Computed values

CCSD(T)//PBE0-D3(BJ) gives the gas-phase reaction P(NEt2)3 → PH(NEt2)2 + EtN=CHMe (remark: not checked against measurements) a one-step activation enthalpy at 298 K of 259.2 kJ/mol.

PW6B95-D3(BJ)//ωB97X-D3(BJ) predicts that the gas-phase oxygen transfer MoO2F2 + CO → MoOF2 + CO2 (remark: the same calculation in ωB97M-V missed its lab check on activation energies) has an activation enthalpy at 298 K relative to the separated reactants on the singlet surface of 107.6 kJ/mol.

r²SCAN-D4//PBE0-D3(BJ) predicts that the gas-phase reaction BMe2(StBu) → BMe2(SH) + Me2C=CH2 (remark: not checked against measurements) has a one-step activation enthalpy at 298 K of 204.1 kJ/mol.

PBE0-D3(BJ)//ωB97X-D3(BJ) predicts that gas-phase ligand exchange between Nb(CH<sub>3</sub>)<sub>3</sub>Cl<sub>2</sub> and SiH<sub>2</sub>Cl<sub>2</sub> to form Nb(CH<sub>3</sub>)<sub>2</sub>Cl<sub>3</sub> and SiH<sub>2</sub>ClCH<sub>3</sub> (remark: not checked against measurements) has an activation enthalpy at 298 K relative to the separated reactants on the singlet surface of 133.9 kJ/mol.